Compound, Symmetry, System, Functional, Remark, Isotropic ⁶⁹Ga hyperfine coupling a [MHz], Axial ⁶⁹Ga hyperfine coupling b (A∥ = a + 2b) [MHz]
wurtzite gallium nitride, No. 186, "point defect Mo_i, charge +1, spin 1/2, about C3v symmetry, nucleus: Ga with 4 N at 1.93 to 1.95 Å, 3.78 Å from the atom with the most spin, mean of 3 alike", hybrid DFT (HSE06), the isotropic part lacks core polarization, 26.4, 1.78
zinc-blende gallium arsenide, -, "B_Ga-Va_Ga complex, charge -2, spin 1/2, about Cs symmetry, nucleus: Ga with 4 As at 2.45 to 2.49 Å, 6.1 Å from the atom with the most spin, mean of 2 alike", hybrid DFT (HSE06), the isotropic part lacks core polarization, 45.3, 5.41
zinc-blende GaP, F-43m, "Te on P's site next to a vacancy of Ga, charge +1, spin 3/2, about C3v symmetry, nucleus: Ga with 4 P at 2.35 to 2.36 Å, 2.35 Å from the atom with the most spin, mean of 6 alike", PBEsol on HSE06 geometries, the ground state is unsure; not a gapped ground state in this method; the isotropic part lacks core polarization, -13.8, 1.10
β-gallium(III) oxide, No. 12, "Be_Ga-H_i complex, charge +1, spin 1/2, on the Ga site with 4 O at a mean 1.84 Å, about C1 symmetry, nucleus: Ga with 4 O at 1.83 to 1.87 Å, 3.23 Å from the atom with the most spin", r2SCAN on HSE06 geometries, the isotropic part lacks core polarization; in a test radical the isotropic part was over 25% off the all-electron value, -32.7, 0.76